First-principles data

[r²SCAN] TiAgAl2 (space group P4/mmm), neutral point defect v_Ti, supercell of 32 atoms: average outward breathing displacement of the defect's nearest neighbours = -0.027 Å, maximum atomic displacement in the host lattice = 0.035 Å
[PBEsol] MoRu4Al3(100) surface (space group I4/mmm), 4.2 Å thick film: surface energy = 2.65 J/m^2
[SevenNet-0 (machine-learned potential)] Hf2Ti3N4 (space group P-3m1), point defect O_N (site 2 of 2), 1 out of 16: substitution energy = -1.25 eV
[r²SCAN] BaMg3Ga2(110) surface (space group C2/m), 8.8 Å thick film: DOS near EF (about ±0.2 eV) = 0.602 states/eV per atom